Simulation summary

| Formula | Space group | Functional | Result |
|---|---|---|---|
| rhombohedral Ba₂CuO₂Cl | R3̄m | r2SCAN+rVV10 | energy of the self-trapped hole level above the valence band maximum 1.05 eV; EST (hole) 0.46 eV |
| CsSH | I4/m | r2SCAN+rVV10 | energy of the self-trapped hole level above the valence band maximum 1.02 eV; EST (hole) 0.31 eV |
| monoclinic Nd₂SiS₅ | P2₁/c | r2SCAN | energy of the self-trapped hole level above the valence band maximum 0.91 eV; EST (hole) 0.18 eV |
| rhombohedral Nd₃HoO₆ | R3̄ | r2SCAN | energy of the self-trapped hole level above the valence band maximum 1.17 eV; EST (hole) 0.47 eV |
| monoclinic Sr₅Ge₂N₆ | C2/c | r2SCAN+rVV10 | energy of the self-trapped hole level above the valence band maximum 0.73 eV; EST (hole) 0.19 eV |
| Mg2ZnS3 | Fdd2 | r2SCAN | energy of the self-trapped hole level above the valence band maximum 1.26 eV; EST (hole) 0.08 eV |
| rhombohedral MgCd₃(CO₃)₄ | R3̄ | r2SCAN+rVV10 | energy of the self-trapped hole level above the valence band maximum 1.37 eV; EST (hole) 0.57 eV |
| Ruddlesden-Popper strontium orthotitanate | - | r2SCAN | energy of the self-trapped hole level above the valence band maximum 1.59 eV; EST (hole) 0.525 eV |
| hexagonal CsTbS₂ | P6₃/mmc | r2SCAN | energy of the self-trapped hole level above the valence band maximum 0.68 eV; EST (hole) 0.08 eV |
| double perovskite Ba2ScTaO6 | Fm-3m | r2SCAN | energy of the self-trapped hole level above the valence band maximum 1.26 eV; EST (hole) 0.332 eV |
| orthorhombic CsLaCdS₃ | Cmcm | r2SCAN+rVV10 | energy of the self-trapped hole level above the valence band maximum 1.18 eV; EST (hole) 0.35 eV |
| α-phosphorus heptasulfide | - | r2SCAN+rVV10 | energy of the self-trapped hole level above the valence band maximum 0.60 eV; EST (hole) 0.077 eV |
| monoclinic NH₄ScAs₂O₇ | P2₁/c | r2SCAN | energy of the self-trapped hole level above the valence band maximum 2.46 eV; EST (hole) 0.961 eV |
| orthorhombic NaGe₂N₃ | Cmc2₁ | r2SCAN | energy of the self-trapped hole level above the valence band maximum 1.17 eV; EST (hole) 0.42 eV |
| monoclinic lead tetragermanate | C2 | r2SCAN | energy of the self-trapped hole level above the valence band maximum 2.25 eV; EST (hole) 0.85 eV |
| BaNd2ZnO5 | I4/mcm | r2SCAN | energy of the self-trapped hole level above the valence band maximum 1.32 eV; EST (hole) 0.392 eV |
| monoclinic SrZrGeO₅ | C2/c | r2SCAN | energy of the self-trapped hole level above the valence band maximum 2.42 eV; EST (hole) 0.945 eV |
| double perovskite calcium orthotellurate | - | r2SCAN | energy of the self-trapped hole level above the valence band maximum 1.93 eV; EST (hole) 0.73 eV; energy level above the VBM of a hole self-trapped on O 1.93 eV |
| monoclinic CaAlSiO₄F | C2/c | r2SCAN | energy of the self-trapped hole level above the valence band maximum 2.40 eV; EST (hole) 0.906 eV |
| monoclinic Sc₂GeO₅ | C2/c | r2SCAN | energy of the self-trapped hole level above the valence band maximum 2.48 eV; EST (hole) 1.067 eV |
| tetragonal K₃Mg₂Cl₇ | I4/mmm | r2SCAN+rVV10 | energy of the self-trapped hole level above the valence band maximum 2.84 eV; EST (hole) 0.93 eV; hole polaron migration barrier 0.269 eV |
| orthorhombic La₂SiO₄Se | Pbcm | r2SCAN | energy of the self-trapped hole level above the valence band maximum 1.40 eV; EST (hole) 0.402 eV |
| monoclinic Sr₂SiS₄ | P2₁/m | r2SCAN+rVV10 | energy of the self-trapped hole level above the valence band maximum 1.83 eV; EST (hole) 0.559 eV |
| orthorhombic La₄Ga₆O₁₅ | Ima2 | r2SCAN | energy of the self-trapped hole level above the valence band maximum 2.36 eV; EST (hole) 1.12 eV |
| monoclinic Na₂BaSi₂O₆ | P2₁ | r2SCAN | energy of the self-trapped hole level above the valence band maximum 2.41 eV; EST (hole) 0.988 eV |
| gahnite (zinc aluminate) | - | r2SCAN | energy of the self-trapped hole level above the valence band maximum 1.00 eV; EST (hole) 0.222 eV |
| tetragonal praseodymium orthovanadate | I4₁/amd | r2SCAN+rVV10 | energy of the self-trapped hole level above the valence band maximum 0.88 eV; EST (hole) 0.378 eV |
| orthorhombic NaSi₂N₃ | Cmc2₁ | r2SCAN+rVV10 | energy of the self-trapped hole level above the valence band maximum 1.00 eV; EST (hole) 0.14 eV |
| orthorhombic perovskite calcium zirconate | - | r2SCAN | energy of the self-trapped hole level above the valence band maximum 1.87 eV; EST (hole) 0.694 eV |
| orthorhombic calcium titanate | - | r2SCAN | energy of the self-trapped hole level above the valence band maximum 1.34 eV; EST (hole) 0.479 eV |
| monoclinic Nd₂Ta₂O₇Cl₂ | C2/m | r2SCAN | energy of the self-trapped hole level above the valence band maximum 1.59 eV; EST (hole) 0.51 eV |
| tetragonal lithium cyanamide | I4/mmm | r2SCAN+rVV10 | energy of the self-trapped hole level above the valence band maximum 1.05 eV; EST (hole) 0.22 eV |